Simulation summary

When a surface Ti atom (bonded to H and 8 Si, and to C of the adsorbate; level with the adsorbate-free surface's top heavy atom) beside intact adsorbed dicobalt hexacarbonyl tert-butylacetylene on bare C54-TiSi2(001) (coverage 0.64 per nm²) is calculated with r2SCAN+rVV10 (remark: the thin slab distorts; the surface is metastable, as it has a lower form; partly dissociated, with a bond stretched by over 18%), the d_Ti-H is 2.07 Å, the minimum bond distance r_min(Ti–Si) is 2.55 Å, the largest bonded Ti–Si distance is 2.96 Å and the d(Ti–C_ads) is 2.04 Å.